Calculated properties

Within DFT (r2SCAN), Cu2Ag3Zr3 in No. 189 is found to have an elastic constant C33 of 126.4 GPa, an elastic constant C44 of 36.34 GPa, a Poisson's ratio (Hill average) of 0.371, a longitudinal speed of sound in a polycrystal of 4.404 km/s, a transverse speed of sound in a polycrystal of 1.991 km/s and an elastic Debye temperature of 254.1 K.
Nb2AuC in P63/mmc was studied in DFT (PBEsol), where its elastic constant C33 equals 338.2 GPa, its elastic constant C44 equals 72.47 GPa, its Poisson's ratio (Hill average) equals 0.326, its longitudinal speed of sound in a polycrystal equals 5.390 km/s, its transverse speed of sound in a polycrystal equals 2.739 km/s and its elastic Debye temperature equals 373.7 K.